Calculated properties

tetragonal (P42/nmc) Hf0.25Zr0.75O2 with Y on 6.25% of the cation sites and compensating vacancies on 1.56% of the O sites, stress-free, one quasi-random Zr23Hf7Y2O63 cell | r²SCAN+rVV10 (remark: this method missed its lab check) | energy referenced to the polar Pca21 structure: 9.1 meV per formula unit
non-polar orthorhombic (Pbcn) HfO2 with Si on 6.25% of the cation sites and Ti on 6.25% of the cation sites, stress-free, one quasi-random Hf28Si2Ti2O64 cell | HSE06 on r²SCAN+rVV10 geometries (remark: not checked against measurements; the polar phase is strongly distorted) | energy referenced to the polar Pca21 structure: -21.9 meV per formula unit
non-polar orthorhombic (Pbcn) HfO2 with S on 1.56% of the anion sites, Hf32O63S supercell, cell shape and volume relaxed to zero stress | r²SCAN+rVV10 (remark: not checked against measurements) | energy referenced to the polar Pca21 structure: 48.5 meV per formula unit
HfO2 in the tetragonal P42/nmc phase with 6.25% aluminum and 3.12% tungsten substitution on the cation sublattice, stress-free, Hf29Al2WO64 SQS supercell, one configuration | r²SCAN+rVV10 (remark: this method missed its lab check; the tetragonal cell is distorted, and is tetragonal only on average) | energy referenced to the polar Pca21 structure: 19.3 meV per formula unit
Sr/Nb co-substituted Hf0.5Zr0.5O2 (monoclinic, P21/c) with cation fractions of 6.25% and 12.5%, respectively, stress-free, Hf13Zr13Nb4Sr2O64 SQS supercell, one configuration | r²SCAN+rVV10 (remark: not checked against measurements) | energy referenced to the polar Pca21 structure: -49.6 meV per formula unit
Ge/Ce co-substituted Hf0.5Zr0.5O2 (monoclinic, P21/c) with cation fractions of 3.12% and 3.12%, respectively, stress-free, Hf15Zr15GeCeO64 SQS supercell, one configuration | r2SCAN meta-GGA (remark: not checked against measurements) | energy referenced to the polar Pca21 structure: -45.0 meV per formula unit
Y/Mo co-substituted ZrO2 (monoclinic, P21/c) with cation fractions of 6.25% and 3.12%, respectively, stress-free, Zr29Y2MoO64 SQS supercell, one configuration | r²SCAN+rVV10 (remark: not checked against measurements) | energy referenced to the polar Pca21 structure: -26.3 meV per formula unit
t-phase (P42/nmc) HfO2 with Y and Ti dopants on 12.5% and 6.25% of the cation sites and compensating vacancies on 3.12% of the O sublattice, stress-free, Hf26Y4Ti2O62 SQS supercell, one configuration | DFT (PBEsol) (remark: the same calculation in r2SCAN+rVV10 missed its lab check; the polar phase is strongly distorted; the tetragonal cell is distorted, and is tetragonal only on average) | energy referenced to the polar Pca21 structure: -17.6 meV per formula unit
Hf0.5Zr0.5O2 in the tetragonal P42/nmc phase with 6.25% germanium and 6.25% titanium substitution on the cation sublattice, stress-free, Hf14Zr14Ge2Ti2O64 SQS supercell, one configuration | DFT-LDA (remark: the same calculation in r2SCAN+rVV10 missed its lab check) | energy referenced to the polar Pca21 structure: -4.6 meV per formula unit
S-doped monoclinic HfO2 (P21/c) with S on 3.12% of anion sites, Hf32O62S2 supercell, cell shape and volume relaxed to zero stress | r²SCAN+rVV10 (remark: not checked against measurements) | energy referenced to the polar Pca21 structure: -51.0 meV per formula unit
tetragonal P42/nmc HfO2 with Sc substituting 6.25% of the cation sites and H substituting 3.12% of the anion sites, stress-free, Hf30Sc2O62H2 SQS supercell, one configuration | r2SCAN meta-GGA (remark: the same calculation in r2SCAN+rVV10 missed its lab check) | energy referenced to the polar Pca21 structure: 70.8 meV per formula unit
monoclinic (P21/c) Hf0.25Zr0.75O2 with Mg on 6.25% of the cation sites and compensating vacancies on 3.12% of the O sites, stress-free, one quasi-random Zr23Hf7Mg2O62 cell | DFT-LDA (remark: not checked against measurements) | energy referenced to the polar Pca21 structure: -41.4 meV per formula unit
Y/Mo co-substituted HfO2 (monoclinic, P21/c) with cation fractions of 12.5% and 6.25%, respectively, stress-free, Hf26Y4Mo2O64 SQS supercell, one configuration | HSE06 on r²SCAN+rVV10 geometries (remark: not checked against measurements) | energy referenced to the polar Pca21 structure: -47.7 meV per formula unit
Si/Ce co-substituted Hf0.5Zr0.5O2 (monoclinic, P21/c) with cation fractions of 3.12% and 3.12%, respectively, stress-free, Hf15Zr15SiCeO64 SQS supercell, one configuration | DFT (PBEsol) (remark: not checked against measurements) | energy referenced to the polar Pca21 structure: -42.7 meV per formula unit
S-substituted tetragonal HfO2 (P42/nmc) with S on 6.25% of the anion sites, Hf32O60S4 supercell, cell shape and volume relaxed to zero stress | r²SCAN+rVV10 (remark: this method missed its lab check; the tetragonal cell is distorted, and is tetragonal only on average) | energy referenced to the polar Pca21 structure: 56.3 meV per formula unit
monoclinic (P21/c) ZrO2 with C on 3.12% of the anion sites and compensating vacancies on 3.12% of the O sites, stress-free, Zr32C2O60 cell | DFT-LDA (remark: not checked against measurements) | energy referenced to the polar Pca21 structure: -28.1 meV per formula unit